crystal & space group & case & functional & remark & result \\
\hline
tetragonal ordered AgIn$_{0.5}$Al$_{0.5}$Te$_{2}$ & I$\bar{4}$ & - & r2SCAN meta-GGA & without LO-TO splitting & highest zone-center phonon 298 cm-1 \\
Ti2MoAl & P4/mmm & - & DFT (PBEsol) & - & elastic constant C13 99.74 GPa; elastic constant C33 210.6 GPa; elastic constant C44 53.18 GPa; Drude plasma energy (mean over directions) 4.213 eV; Drude plasma energy (in the basal plane) 4.534 eV; Drude plasma energy (along c) 3.484 eV \\
orthorhombic Nb$_{5}$Mo & Cmmm & - & HSEsol & - & computed band gap 0.0 eV \\
tetragonal KLi$_{2}$PS$_{4}$ & I$\bar{4}$2m & - & DD-RSH-CAM & - & computed smallest direct gap 4.643 eV \\
monoclinic Y$_{10}$PN & P2/m & +3% biaxial strain in the (001) plane & r2SCAN meta-GGA & - & density of states within about 0.4 eV of the Fermi level 1.282 states/eV per atom; energy relative to the unstrained cell 18.98 meV/atom; mean in-plane stress, positive in tension 3.148 GPa \\
orthorhombic Cu$_{5}$Al & Cmmm & - & r2SCAN meta-GGA & - & lowest optical phonon at the zone centre (negative if imaginary) 157.1 cm⁻¹ \\
cubic Au$_{3}$TaS$_{4}$ & P$\bar{4}$3m & - & r2SCAN meta-GGA & - & computed band gap 0.7 eV \\
Zr2Si2TeSe & P4mm & - & DFT (PBEsol) & - & elastic constant C33 81.97 GPa; elastic constant C44 67.88 GPa; Poisson's ratio (Hill average) 0.198; longitudinal speed of sound in a polycrystal 5.253 km/s; transverse speed of sound in a polycrystal 3.224 km/s; elastic Debye temperature 393.1 K \\